HSE06@PBE gives ordered Sn0.5Ge0.5Se0.125Te0.875 (Cm) a theoretical bandgap of 0.52 eV.